First-principles data

a-In–Ga–Zn–O with cation ratio In:Ga:Zn = 3:1:1, Ga atom (bonded to 5 O; to 4 O without the defect; 2.46 Å from the defect) at an O vacancy holding two H (charge +2; as one H on metal and a hydroxyl; the missing O was bonded to 1 In and 3 Zn; nearest metals In at 2.0 Å, Zn at 2.1 Å, Zn at 2.3 Å, Zn at 2.8 Å and Zn at 3.1 Å); LAK on r²SCAN geometries (remark: such values missed their lab check; a learned potential made the glass); nuclear quadrupole coupling constant C_Q of ⁷¹Ga -14.4 MHz
Ni + Cu system (two neutral atoms in free space), lowest electronic state found, spin-unrestricted; scalar-relativistic r²SCAN; ⟨S²⟩ value at R = 0.25 Å 3.76; ⟨S²⟩ value at R = 0.3 Å 0.75; ⟨S²⟩ value at R = 0.35 Å 0.75; ⟨S²⟩ value at R = 0.4 Å 0.76; ⟨S²⟩ value at R = 0.45 Å 0.76; ⟨S²⟩ value at R = 0.5 Å 0.76
monoclinic HfO2, vanadium at the hafnium position, net spin 1 μB at charge +2 and 0 μB at charge +1; r²SCAN (remark: the same atoms are lower as another defect; one charge would lose its carrier to a band; such energies were too low in their lab check); vertical emission energy for radiative electron capture at charge state +2 3.86 eV
Al(CH3)3 adsorbed on Al-terminated θ-CuAl2(001) precovered with 1.6 acac per nm², 1.83 nm² cell, acac: acetylacetonate; rev-vdW-DF2 (remark: this method missed its lab check on clean surfaces; the surface itself rearranges; the clean surface's cell may differ in width; it binds differently on the clean surface); adsorption energy relative to that on the clean surface (positive = destabilized) -0.06 eV
Li + Mo system (two neutral atoms in free space), lowest electronic state found, positive if the Mo end is positive; scalar-relativistic r²SCAN; net electric dipole at a pair distance of 1.4 Å 0.45 D; net electric dipole at a pair distance of 1.5 Å -2.21 D; net electric dipole at a pair distance of 1.6 Å -1.89 D; net electric dipole at a pair distance of 1.8 Å -0.98 D; net electric dipole at a pair distance of 2 Å -1.38 D; net electric dipole at a pair distance of 2.2 Å -1.59 D
a-InGaZnO4 (low density, 4.75 g/cc), Ga atom (bonded to 4 O; 3.21 Å from the defect) at interstitial H (charge +1; as a hydroxyl; nearest metals In at 2.5 Å, In at 2.6 Å, In at 2.7 Å, Zn at 2.9 Å and Ga at 3.2 Å); LAK on r²SCAN geometries (remark: such values missed their lab check; a learned potential made the glass); nuclear quadrupole coupling constant C_Q of ⁷¹Ga -12.5 MHz
anti-NiAs-type RhB; r²SCAN + Boltzmann transport with electron-phonon scattering (remark: this method missed its lab check on Hall coefficients for a constant mean free path); low-field Hall coefficient R0 for H ∥ a at T = 295 K 4.40 ×10⁻¹⁰ m³/C; low-field ordinary Hall coefficient RH at 295 K for B ∥ c -0.076 ×10⁻¹⁰ m³/C; directional mean of the ordinary Hall coefficient for ωcτ ≪ 1 at 295 K (RH < 0 for electrons) 2.91 ×10⁻¹⁰ m³/C; 295 K Hall mobility calculated from directional means (phonon scattering only) 40 cm² V⁻¹ s⁻¹
gas-phase dissociative electron attachment e⁻ + Zr(MeCp)(OMe) → Zr(OMe) + MeCp⁻; PBE0-D3(BJ)//ωB97X-D3(BJ) (remark: not checked against measurements); 0 K thermochemical threshold energy 3.04 eV
Co(CO)(NO)* on Si-terminated CoSi2(111); RPBE//rev-vdW-DF2 (remark: the same calculation in rev-vdW-DF2 missed its lab check); formation energy w.r.t. Co(s) + CH4(g) + H2O(g) + NH3(g) + H2(g) 3.93 eV
gas-phase reaction BMe2(SH) → BMe2 + SH; PBE0-D3(BJ) (remark: not checked against measurements); bond dissociation enthalpy at 298 K 450.6 kJ mol⁻¹; reaction entropy ΔSr (298 K, 1 bar) 161 J/(mol K)
the aqueous equilibrium [Sc(H2O)7]³⁺ + F⁻ ⇌ [ScF(H2O)5]²⁺ + 2 H2O; PBE0-D3(BJ)/SMD//B3LYP-D4 with no outer waters (remark: the same calculation in ωB97M-V/SMD missed its lab check; the method's mean absolute error on like measurements is 8.8 log units); lg K for complex formation at 25 °C 26.5
a Si dangling bond (backed by two O and one Si) near the interface of SiO2 on Si(111), 1.4 Å into the amorphous SiO2 from interface 1, total charge +1, reaction: Si-H + H on an anion → bare Si + H2; HSE06 (remark: one path at one site in one model; the reactants have a lower arrangement; this method missed its lab check); initial-state energy relative to the isolated neutral dangling bond, gas-phase H2 and a hole at the Si valence-band maximum -0.93 eV
antipolar Pbca HfO2 co-doped with 3.12% Al on the cation sublattice and 1.56% F on the anion sublattice, stress-free, one quasi-random Hf31AlO63F cell; r²SCAN (remark: not checked against measurements); computed Eg (counting any defect levels) 4.80 eV
pseudomorphic Nb overlayer on bare θ-TaN(0001)-Ta; rev-vdW-DF2 (remark: the same calculation in r2SCAN+rVV10 missed its lab check on wetting); per-atom energy of deposited monolayer 1 relative to the unstrained bulk metal (negative if the film wets the substrate) -0.21 eV; energy change per atom on transferring metal from its unstrained bulk to monolayer 2 0.13 eV; energy change per atom on transferring metal from its unstrained bulk to monolayer 3 0.10 eV; γ(1 ML/substrate) − γ(bare substrate), with μ_metal = E_bulk -0.45 J/m2
zeta-Nb2O5, indium at the niobium position (InNb); HSE06; zero-phonon line for electron capture in charge state -1 2.93 eV; relaxation energy for electron capture in charge state -1 1.70 eV; mean phonon energy of the q → q − 1 electron-capture transition with q = -1 51 meV; lower bound on the Huang–Rhys factor S for electron capture in charge state -1 33.7; classical energy barrier to non-radiative electron capture by the defect in charge state -1 0.22 eV; emission peak energy for radiative electron capture in charge state -1 1.23 eV
gaseous La(iPrCp), name: (isopropylcyclopentadienyl)lanthanum; PBE0-D3(BJ)//ωB97X-D3(BJ) (remark: a ground state's spin is unsure); E(triplet) − E(singlet) -0.02 eV